gas-phase formation of Pt(NH<sub>2</sub>)<sub>2</sub>(CO)<sub>2</sub> and CH<sub>4</sub> from Pt(CH<sub>3</sub>)(NH<sub>2</sub>)(CO)<sub>2</sub> and NH<sub>3</sub> by protonolysis by ωB97M-V//ωB97X-D3(BJ) (remark: this method missed its lab check on transition metals' reaction enthalpies) → reaction enthalpy at 298 K 6.7 kJ/mol, Gibbs energy of reaction at 100 °C and 1 bar 13.9 kJ/mol, Gibbs energy of reaction at 200 °C and 1 bar 15.5 kJ/mol, Gibbs energy of reaction at 300 °C and 1 bar 17.1 kJ/mol, Gibbs energy of reaction at 400 °C and 1 bar 18.7 kJ/mol
the gas-phase protolysis RhHF5 + H2 → RhH2F4 + HF by PW6B95-D3(BJ)//ωB97X-D3(BJ) (remark: the same calculation in ωB97M-V missed its lab check on transition metals' reaction enthalpies; a species has a lower, rearranged form; a species is a high-lying quartet, not what would really form) → reaction enthalpy at 298 K -77.4 kJ/mol
gas-phase silylation Ru(C2H5)Cp(CO)2 + SiH2Cl2 → Ru(SiHCl2)Cp(CO)2 + C2H6 by PW6B95-D3(BJ)//ωB97X-D3(BJ) (remark: not checked against measurements) → reaction enthalpy at 298 K -158.4 kJ/mol
metathesis reaction WBr5 + SiH(CH3)3 → WHBr4 + SiBr(CH3)3 in the gas phase by PBE0-D3(BJ)//ωB97X-D3(BJ) (remark: not checked against measurements; strong spin-orbit coupling is left out) → reaction enthalpy at 298 K -34.5 kJ/mol
the gas-phase abstraction Pt(CH3)2(cod) + O → Pt(CH2)(CH3)(cod) + OH, cod: 1,5-cyclooctadiene by PW6B95-D3(BJ)//ωB97X-D3(BJ) (remark: the same calculation in ωB97M-V missed its lab check on transition metals' reaction enthalpies) → reaction enthalpy at 298 K -25.3 kJ/mol
gas-phase ligand-exchange reaction WOF<sub>4</sub> + Al(C<sub>2</sub>H<sub>5</sub>)<sub>3</sub> → WO(C<sub>2</sub>H<sub>5</sub>)F<sub>3</sub> + Al(C<sub>2</sub>H<sub>5</sub>)<sub>2</sub>F by ωB97M-V//ωB97X-D3(BJ) (remark: not checked against measurements) → reaction enthalpy at 298 K -77.5 kJ/mol, Gibbs energy of reaction at 100 °C and 1 bar -84.1 kJ/mol, Gibbs energy of reaction at 200 °C and 1 bar -86.1 kJ/mol, Gibbs energy of reaction at 300 °C and 1 bar -88.1 kJ/mol, Gibbs energy of reaction at 400 °C and 1 bar -90.1 kJ/mol
the gas-phase abstraction Ru(cod)(CO)3 + CH3 → Ru(cyclo[CH2CH2CHCHCH2CHCHCH])(CO)3 + CH4, cod: 1,5-cyclooctadiene by r2SCAN-D4//ωB97X-D3(BJ) (remark: the same calculation in ωB97M-V missed its lab check on transition metals' reaction enthalpies) → reaction enthalpy at 298 K -83.3 kJ/mol
gas-phase formation of GeH<sub>2</sub>F<sub>2</sub> and H<sub>2</sub> from GeH<sub>3</sub>F and HF by protonolysis by CCSD(T)//ωB97X-D3(BJ) → reaction enthalpy at 298 K -57.8 kJ/mol
gas-phase ligand-exchange reaction In(CH<sub>3</sub>)Cl<sub>2</sub> + Al(CH<sub>3</sub>)<sub>3</sub> → In(CH<sub>3</sub>)<sub>2</sub>Cl + Al(CH<sub>3</sub>)<sub>2</sub>Cl by CCSD(T)//ωB97X-D3(BJ) (remark: not checked against measurements) → reaction enthalpy at 298 K -46.9 kJ/mol
the gas-phase protolysis Pt(CH3)2(NH2)Cp + NH3 → Pt(CH3)(NH2)2Cp + CH4 by PW6B95-D3(BJ)//ωB97X-D3(BJ) (remark: the same calculation in ωB97M-V missed its lab check on transition metals' reaction enthalpies) → reaction enthalpy at 298 K 26.9 kJ/mol
the gas-phase ligand exchange SiHCl2CH2CH3 + Zn(C2H5)2 → SiHCl(CH2CH3)2 + Zn(C2H5)Cl by PW6B95-D3(BJ)//ωB97X-D3(BJ) (remark: not checked against measurements) → reaction enthalpy at 298 K -75.0 kJ/mol
gas-phase ligand-exchange reaction BBr<sub>2</sub>CH<sub>3</sub> + Al(CH<sub>3</sub>)<sub>3</sub> → BBr(CH<sub>3</sub>)<sub>2</sub> + Al(CH<sub>3</sub>)<sub>2</sub>Br by PW6B95-D3(BJ)//ωB97X-D3(BJ) (remark: not checked against measurements) → reaction enthalpy at 298 K -107.9 kJ/mol
gas-phase ligand-exchange reaction TaH<sub>3</sub>(CH<sub>3</sub>O)<sub>2</sub> + SiH<sub>4</sub> → TaH<sub>4</sub>(CH<sub>3</sub>O) + SiH<sub>3</sub>OCH<sub>3</sub> by ωB97M-V//ωB97X-D3(BJ) (remark: not checked against measurements) → reaction enthalpy at 298 K 124.2 kJ/mol, Gibbs energy of reaction at 100 °C and 1 bar 113.8 kJ/mol, Gibbs energy of reaction at 200 °C and 1 bar 110.1 kJ/mol, Gibbs energy of reaction at 300 °C and 1 bar 106.2 kJ/mol, Gibbs energy of reaction at 400 °C and 1 bar 102.1 kJ/mol
the gas-phase protolysis WH2Cp2 + HBr → WH2CpBr + CpH by PW6B95-D3(BJ)//ωB97X-D3(BJ) (remark: the same calculation in ωB97M-V missed its lab check on transition metals' reaction enthalpies) → reaction enthalpy at 298 K 123.7 kJ/mol
gas-phase formation of RhBr(CO)<sub>4</sub> and H<sub>2</sub> from RhH(CO)<sub>4</sub> and HBr by protonolysis by PBE0-D3(BJ)//ωB97X-D3(BJ) (remark: the same calculation in ωB97M-V missed its lab check on transition metals' reaction enthalpies) → reaction enthalpy at 298 K -13.9 kJ/mol
gas-phase protolysis Ti(N(CH3)2)3Cp + HCl → Ti(N(CH3)2)3Cl + CpH by ωB97M-V//ωB97X-D3(BJ) (remark: this method missed its lab check on transition metals' reaction enthalpies) → reaction enthalpy at 298 K -51.6 kJ/mol, Gibbs energy of reaction at 100 °C and 1 bar -66.7 kJ/mol, Gibbs energy of reaction at 200 °C and 1 bar -70.4 kJ/mol, Gibbs energy of reaction at 300 °C and 1 bar -73.9 kJ/mol, Gibbs energy of reaction at 400 °C and 1 bar -77.2 kJ/mol
the gas-phase protolysis Si(CH3)(OH)3 + H2O → Si(OH)4 + CH4 by ωB97M-V//ωB97X-D3(BJ) → reaction enthalpy at 298 K -112.6 kJ/mol, Gibbs energy of reaction at 100 °C and 1 bar -101.3 kJ/mol, Gibbs energy of reaction at 200 °C and 1 bar -98.4 kJ/mol, Gibbs energy of reaction at 300 °C and 1 bar -95.4 kJ/mol, Gibbs energy of reaction at 400 °C and 1 bar -92.4 kJ/mol
the gas-phase protolysis Si(CH3)2(N(CH3)2)(NH2) + NH3 → Si(CH3)(N(CH3)2)(NH2)2 + CH4 by PW6B95-D3(BJ)//ωB97X-D3(BJ) → reaction enthalpy at 298 K -70.5 kJ/mol
gas-phase ligand-exchange reaction SiF<sub>4</sub> + AlI<sub>3</sub> → SiF<sub>3</sub>I + AlFI<sub>2</sub> by PBE0-D3(BJ)//ωB97X-D3(BJ) (remark: not checked against measurements) → reaction enthalpy at 298 K 48.7 kJ/mol
gas-phase formation of SiF<sub>3</sub>OOH and HF from SiF<sub>4</sub> and H<sub>2</sub>O<sub>2</sub> by protonolysis by CCSD(T)//ωB97X-D3(BJ) → reaction enthalpy at 298 K 52.1 kJ/mol
gas-phase formation of Ru(CH<sub>3</sub>O)<sub>2</sub>F<sub>3</sub> and HF from Ru(CH<sub>3</sub>O)F<sub>4</sub> and CH<sub>3</sub>OH by protonolysis by PW6B95-D3(BJ)//ωB97X-D3(BJ) (remark: the same calculation in ωB97M-V missed its lab check on transition metals' reaction enthalpies; a ground state's spin is unsure) → reaction enthalpy at 298 K -24.5 kJ/mol
gas-phase abstraction ScCp2Cl + GeH3 → ScCp2 + GeH3Cl by ωB97M-V//ωB97X-D3(BJ) (remark: this method missed its lab check on transition metals' reaction enthalpies) → reaction enthalpy at 298 K 72.5 kJ/mol, Gibbs energy of reaction at 100 °C and 1 bar 71.3 kJ/mol, Gibbs energy of reaction at 200 °C and 1 bar 71.5 kJ/mol, Gibbs energy of reaction at 300 °C and 1 bar 71.9 kJ/mol, Gibbs energy of reaction at 400 °C and 1 bar 72.4 kJ/mol
gas-phase ligand-exchange reaction WHCl<sub>5</sub> + BH<sub>3</sub> → WH<sub>2</sub>Cl<sub>4</sub> + BH<sub>2</sub>Cl by PW6B95-D3(BJ)//ωB97X-D3(BJ) (remark: not checked against measurements) → reaction enthalpy at 298 K -63.6 kJ/mol
gas-phase reaction of WCl<sub>6</sub> with (CH<sub>3</sub>)<sub>3</sub>CNH<sub>2</sub> to form W((CH<sub>3</sub>)<sub>3</sub>CNH)Cl<sub>5</sub> by proton transfer and HCl elimination by PW6B95-D3(BJ)//ωB97X-D3(BJ) (remark: the same calculation in ωB97M-V missed its lab check on transition metals' reaction enthalpies) → reaction enthalpy at 298 K -9.7 kJ/mol
the gas-phase ligand exchange Pt(CH3)2(cod) + Al(C2H5)3 → Pt(C2H5)(CH3)(cod) + Al(C2H5)2(CH3), cod: 1,5-cyclooctadiene by PW6B95-D3(BJ)//ωB97X-D3(BJ) (remark: not checked against measurements) → reaction enthalpy at 298 K -9.1 kJ/mol
gas-phase ligand exchange Ti(CH3)CpCl2 + Al(CH3)3 → Ti(CH3)2CpCl + Al(CH3)2Cl by PBE0-D3(BJ)//ωB97X-D3(BJ) (remark: not checked against measurements) → reaction enthalpy at 298 K 16.0 kJ/mol
the gas-phase ligand exchange Nb(CH3)3Cl2 + Zn(C2H5)2 → Nb(C2H5)(CH3)2Cl2 + Zn(C2H5)(CH3) by CCSD(T)//ωB97X-D3(BJ) (remark: not checked against measurements) → reaction enthalpy at 298 K -17.3 kJ/mol
gas-phase reaction Ir(Me-amd)(CO)<sub>2</sub> + Cl → Ir(CH<sub>3</sub>NC(CH<sub>3</sub>)NCH<sub>2</sub>)(CO)<sub>2</sub> + HCl, Me-amd: N,N'-dimethylacetamidinate by PBE0-D3(BJ)//ωB97X-D3(BJ) (remark: the same calculation in ωB97M-V missed its lab check on transition metals' reaction enthalpies) → reaction enthalpy at 298 K -69.6 kJ/mol
the gas-phase ligand exchange Al(CH3)F2 + Al(CH3)3 → Al(CH3)2F + Al(CH3)2F by CCSD(T)//ωB97X-D3(BJ) (remark: not checked against measurements) → reaction enthalpy at 298 K -11.5 kJ/mol
the gas-phase protolysis WOF4 + HBr → WOBrF3 + HF by PW6B95-D3(BJ)//ωB97X-D3(BJ) (remark: the same calculation in ωB97M-V missed its lab check on transition metals' reaction enthalpies) → reaction enthalpy at 298 K 23.6 kJ/mol
RhH(acac)(SH) formation from Rh(acac) and H<sub>2</sub>S via gas-phase oxidative addition, acac: acetylacetonate by ωB97M-V//ωB97X-D3(BJ) (remark: this method missed its lab check on transition metals' reaction enthalpies; a ground state's spin is unsure) → reaction enthalpy at 298 K -129.1 kJ/mol, Gibbs energy of reaction at 100 °C and 1 bar -68.1 kJ/mol, Gibbs energy of reaction at 200 °C and 1 bar -51.4 kJ/mol, Gibbs energy of reaction at 300 °C and 1 bar -34.9 kJ/mol, Gibbs energy of reaction at 400 °C and 1 bar -18.5 kJ/mol
the gas-phase reaction MoH2Cp2 + cyclo[CH2SiH2CH2SiH2] → MoH(CH2SiH2CH2SiH3)Cp2, second reactant: a molecular model of a carbosilane ring of two Si; surface modeled: a low-k organosilicate by PW6B95-D3(BJ)//ωB97X-D3(BJ) (remark: not checked against measurements) → reaction enthalpy at 298 K -21.1 kJ/mol